[a collision-limit estimate on ωB97M-V//PBE0-D3(BJ)] gas-phase reaction TiBr(OMe)3 → TiBr(OMe)2 + OMe (remark: not checked against measurements; unsure, as CCSD(T) disagrees): maximum possible log10 k∞ at 200 °C, k∞ in s⁻¹ = -20.7, maximum possible log10 k∞ at 300 °C, k∞ in s⁻¹ = -13.5, maximum possible log10 k∞ at 400 °C, k∞ in s⁻¹ = -8.5
[a collision-limit estimate on PBE0-D3(BJ)] gas-phase reaction Ru(tBu-amd)2(CO)2 → Ru(tBu-amd)2(CO) + CO, tBu-amd: N,N'-di-tert-butylacetamidinato (remark: not checked against measurements): maximum possible log10 k∞ at 200 °C, k∞ in s⁻¹ = -2.0, maximum possible log10 k∞ at 300 °C, k∞ in s⁻¹ = 1.6, maximum possible log10 k∞ at 400 °C, k∞ in s⁻¹ = 4.2
[a collision-limit estimate on PBE0-D3(BJ)] gas-phase reaction AlCl2(OCH2CF3) → AlCl2 + OCH2CF3 (remark: not checked against measurements): maximum possible log10 k∞ at 200 °C, k∞ in s⁻¹ = -30.7, maximum possible log10 k∞ at 300 °C, k∞ in s⁻¹ = -21.9, maximum possible log10 k∞ at 400 °C, k∞ in s⁻¹ = -15.7
[a collision-limit estimate on ωB97M(2)//PBE0-D3(BJ)] gas-phase reaction WCl5(OEt) → WCl5 + OEt (remark: not checked against measurements; spin-orbit coupling is treated only roughly): maximum possible log10 k∞ at 200 °C, k∞ in s⁻¹ = -11.3, maximum possible log10 k∞ at 300 °C, k∞ in s⁻¹ = -5.8, maximum possible log10 k∞ at 400 °C, k∞ in s⁻¹ = -2.0
[a collision-limit estimate on ωB97M(2)//PBE0-D3(BJ)] the gas-phase reaction Ni(C2H4)(CO)3 → Ni(C2H4)(CO)2 + CO (remark: not checked against measurements): maximum possible log10 k∞ at 200 °C, k∞ in s⁻¹ = 4.9, maximum possible log10 k∞ at 300 °C, k∞ in s⁻¹ = 7.1, maximum possible log10 k∞ at 400 °C, k∞ in s⁻¹ = 8.6
[a collision-limit estimate on ωB97M-V//PBE0-D3(BJ)] gas-phase reaction Zn(NH2)(NMe2) → Zn(NMe2) + NH2 (remark: not checked against measurements): maximum possible log10 k∞ at 200 °C, k∞ in s⁻¹ = -21.3, maximum possible log10 k∞ at 300 °C, k∞ in s⁻¹ = -14.4, maximum possible log10 k∞ at 400 °C, k∞ in s⁻¹ = -9.6
[a collision-limit estimate on r2SCAN-D4//PBE0-D3(BJ)] gas-phase reaction AlF3(CO) → AlF3 + CO (remark: not checked against measurements): maximum possible log10 k∞ at 200 °C, k∞ in s⁻¹ = 9.6, maximum possible log10 k∞ at 300 °C, k∞ in s⁻¹ = 10.8, maximum possible log10 k∞ at 400 °C, k∞ in s⁻¹ = 11.7
[a collision-limit estimate on ωB97M(2)//PBE0-D3(BJ)] the gas-phase reaction [BeMe2]2 → 2 BeMe2 (remark: not checked against measurements): maximum possible log10 k∞ at 200 °C, k∞ in s⁻¹ = 10.8, maximum possible log10 k∞ at 300 °C, k∞ in s⁻¹ = 11.9, maximum possible log10 k∞ at 400 °C, k∞ in s⁻¹ = 12.7
[a collision-limit estimate on CCSD(T)//PBE0-D3(BJ)] gas-phase reaction BCl3(SMe2) → BCl3 + Me2S (remark: not checked against measurements): maximum possible log10 k∞ at 200 °C, k∞ in s⁻¹ = 11.3, maximum possible log10 k∞ at 300 °C, k∞ in s⁻¹ = 12.4
[a collision-limit estimate on ωB97M-V//PBE0-D3(BJ)] the gas-phase reaction Mg(vinyl)2 → Mg(vinyl) + vinyl (remark: not checked against measurements): maximum possible log10 k∞ at 200 °C, k∞ in s⁻¹ = -15.7, maximum possible log10 k∞ at 300 °C, k∞ in s⁻¹ = -9.8, maximum possible log10 k∞ at 400 °C, k∞ in s⁻¹ = -5.6
[a collision-limit estimate on ωB97M-V//PBE0-D3(BJ)] gas-phase reaction Sn(OH)3 → Sn(OH)2 + OH (remark: not checked against measurements): maximum possible log10 k∞ at 200 °C, k∞ in s⁻¹ = -2.9, maximum possible log10 k∞ at 300 °C, k∞ in s⁻¹ = 0.5, maximum possible log10 k∞ at 400 °C, k∞ in s⁻¹ = 2.9
[a collision-limit estimate on r2SCAN-D4//PBE0-D3(BJ)] gas-phase reaction MgBr → Mg + Br (remark: not checked against measurements): maximum possible log10 k∞ at 200 °C, k∞ in s⁻¹ = -17.8, maximum possible log10 k∞ at 300 °C, k∞ in s⁻¹ = -12.3, maximum possible log10 k∞ at 400 °C, k∞ in s⁻¹ = -8.4